Computed values

VMoGe4 (space group Cmmm) was studied in PBEsol, where its atomic volume equals 15 Å3/atom.